Compound; Symmetry; Case; Method; Remark; Result
AlN; -; vacancy–Ge complex (VN–GeAl), charge +1, spin 1/2, about Cs symmetry, nucleus: N with 3 Al at 1.89 to 1.91 Å and 1 Ge at 1.93 Å, 1.93 Å from the atom with the most spin; DD-PBE0 on HSE06 geometries; -; "a_iso(¹⁴N) 18.9 MHz; axial part b of the ¹⁴N hyperfine interaction (A∥ = a_iso + 2b) 2.99 MHz; CQ(¹⁴N) 1.65 MHz; net spin within the atom's Voronoi cell 0.060 electrons"
cubic BN; -; B antisite on the N site (BN), charge +3, spin 1/2, about C1 symmetry, nucleus: N with 5 B at 1.58 to 1.71 Å, 1.7 Å from the atom with the most spin; r²SCAN on HSE06 geometries; "this charge is never the stable one; in a test radical the isotropic part was over 25% off the all-electron value"; "a_iso(¹⁴N) 9.19 MHz; axial part b of the ¹⁴N hyperfine interaction (A∥ = a_iso + 2b) 2.46 MHz"
wurtzite GaN; P63mc; B on Ga's site next to Mn on Ga's site, charge +1, spin 3/2, about C1 symmetry, nucleus: N with 1 Mn at 1.88 Å and 3 Ga at 2.00 to 2.01 Å, 1.88 Å from the atom with the most spin; HSE06 hybrid DFT; -; "a_iso(¹⁴N) -3.98 MHz; axial part b of the ¹⁴N hyperfine interaction (A∥ = a_iso + 2b) -2.57 MHz; CQ(¹⁴N) 1.50 MHz; ηQ 0.25; net spin within the atom's Voronoi cell -0.107 electrons; Ns↑ − Ns↓ in the atom's PAW sphere -0.006 electrons"
beta-Si3N4; -; Pd-on-Si substitution (PdSi), charge +1, spin 1/2, about Cs symmetry, nucleus: N with 3 Si at 1.73 to 1.74 Å, 4.51 Å from the atom with the most spin, mean of 2 alike; DD-PBE0 on HSE06 geometries; -; "a_iso(¹⁴N) 3.98 MHz; axial part b of the ¹⁴N hyperfine interaction (A∥ = a_iso + 2b) 2.00 MHz; CQ(¹⁴N) -2.14 MHz; net spin within the atom's Voronoi cell 0.035 electrons"